r2SCAN predicts that Ti self-diffusion in bulk hcp Ti (remark: this method missed its lab check) has a migration barrier of the Ti self-interstitial of 0.36 eV.